Simulation summary

cubic diamond (carbon), Sn-B pair (Sn$_{\mathrm{C}}$–B$_{\mathrm{C}}$) by HSE06 => total magnetization for charge state q = +1 0 Bohr magnetons, total magnetization for charge state q = 0 1 Bohr magnetons, total magnetization for charge state q = -1 0 Bohr magnetons
gallium(III) nitride, F-Ca pair (F$_{\mathrm{i}}$–Ca$_{\mathrm{Ga}}$) by HSE06 (remark: Ca_Ga–F_i can rearrange into a lower defect) => total magnetization for charge state q = -1 1 Bohr magnetons, total magnetization for charge state q = -2 0 Bohr magnetons